DFT (PBEsol) predicts that the praseodymium indium oxide Pr3InO (space group Pm-3m, cubic) has a net spin moment of 1.43 Bohr magnetons per atom.